DFT results

With rev-vdW-DF2//r2SCAN+rVV10, we obtain for the etch step (*O)2SiF2 + HF(g) + H2O(g) → (*O)SiF3 + *OH + H2O(g) (HF breaking the Si-O back bond, with H2O as the proton's relay; once the site has reacted with 1 HF) on amorphous SiO<sub>2</sub> with an areal fluorine density of 4.1 atoms/nm² (at the Si that starts bonded to F at 1.56, F at 1.57, O at 1.60 and O at 1.60 Å, whose 1.60 Å bond breaks, 1.45 nm² cell) (remark: r2SCAN+rVV10 missed its lab check on barriers; a barrierless path may exist; a higher saddle may lie on the way; one patch of a glass that a learned potential made; one site of one small amorphous model; the saddle covers only a later part of the step; the surface is metastable, as it has a lower form) an E<sub>act</sub> (adsorbed reactants → TS) of 0.16 eV, a ΔE‡ measured from the separated reactants of -0.75 eV and an overall energy barrier (largest increase from any state to a subsequent one, including desorption) of 0.51 eV.